Q: What does harmonic transition-state theory on r²SCAN+rVV10//rev-vdW-DF2 give for the dissociation of adsorbed CH₃OH into adsorbed CH₂OH and H on CO-precovered Ru(101̄5) (8.9 CO per nm²) (1.35 nm² of surface per periodic cell) (remark: the same calculation in rev-vdW-DF2 missed its lab check on clean surfaces' barriers; the barrier may be too high, as the path starts above the reactants' lowest state; the layer rearranges into a higher form than its reference, and a lower one may exist; the search may have missed a lower arrangement of the layer; any barrier to entering the layer is left out)?
A: The log10 of the reaction probability per collision from the gas (300 °C, if the layer doesn't block it) is -0.2.

Task: estimate the LAK on r²SCAN geometries result for the F-43m phase of BP with Si-for-P substitution at 6.25% of the P positions (doping level 2.7×10²¹ cm⁻³) (without spin-orbit coupling, periodic arrangement of neutral dopant atoms, undoped bulk r2SCAN cell dimensions) (remark: the same calculation in HSE06 missed its lab check).
Answer: optical effective mass (undoped host with as many holes in rigid bands) 0.449 m_e and unscreened plasma energy (undoped host with as many holes in rigid bands) 2.87 eV

Task: estimate the r²SCAN+rVV10 result for the etch step (*Ge)GeF3 + F(g) → *Ge• + GeF4(g) (F• breaking the last Ge-Ge back bond; once the site has reacted with 2 F2) on Si0.5Ge0.5(100)-(2×1), with one F on each dimer atom (1.22 nm² cell) (remark: not checked against measurements; one random arrangement of the alloy; other bonds change too).
Answer: reaction energy (from the separated reactants to the separated products) -2.67 eV, reaction energy (from the separated reactants to the adsorbed products, before desorption) -3.32 eV and desorption energy of the gaseous product 0.65 eV

Q: What does LDA give for In₂Se₂Te quintuple layer of α-In₂Se₃ type (Se-In-Te-In-Se from the top) (in a form with sixfold metals and the middle anion off-centre, on the polar form's lattice) (remark: not checked against measurements; rough, as the gap is nearly or fully closed; the gap closes away from the polar form, so it's sensitive to the k-mesh)?
A: The energy relative to the polar form is -95.53 meV per 5-atom cell.

Task: estimate the PBEsol on HSE06 geometries result for the Ga-Cr pair (Ga_Si–Crᵢ) in silicon (charge 0, spin 5/2, about C3v symmetry, nucleus: Cr with 9 Si at 2.50 to 2.76 Å and 1 Ga at 2.51 Å, part of the defect and with the most spin) (remark: transition-metal guests' couplings missed their lab check; the orbital term is left out, and may be large).
Answer: isotropic ⁵³Cr hyperfine coupling a 13.2 MHz and axial ⁵³Cr hyperfine coupling b (A∥ = a + 2b) 0.15 MHz

Task: estimate the PBEsol ΔSCF on r²SCAN+rVV10 geometries result for a W atom (in C10H24N3W; bonded to 3 N, and to N of the surface) of the adsorbed product of the step W(NtBu)2(NMe2)2 → W(NtBu)2(NMe2)* + NMe2* on pristine TiN(100) (adsorption density 0.86 nm⁻²) (remark: its lab check passed, but had no case like this; its calibration, in a metal, may not carry over; the product may have lower forms; less sure for a transition metal in a compound).
Answer: core-level W 4f7/2 binding energy (from the Fermi level, calibrated to one measured line) 32.39 eV

Q: What does TASK on r²SCAN+rVV10 geometries give for WS₂ (2H polytype, P63/mmc) containing 7.7×10²⁰ I atoms per cm³ on 2.08% of its S lattice sites (layered bulk, periodic dopants (q = 0), undoped r2SCAN+rVV10 cell, w/o SOC) (remark: not checked against measurements; its carriers are neither clearly free nor bound)?
A: The share of the conduction band edge on I is 2.6 % and the spin splitting of the conduction band edge (minority minus majority) is 0.016 eV.

Q: What does r²SCAN molecular dynamics give for the recoil ejection of AlH from the surface of initially bare Al(111), then modified (added H: 3.6 per nm²) (kick along the outward normal to the group AlH as a whole, which has 6 Al-Al bonds to the surface and whose Al lies 1.61 Å below the highest atom, 0.83 nm² cell at 0 K, one trajectory after a recoil of 3.645 eV)?
A: The gain in potential energy (at 114.55 fs) is 3.08 eV.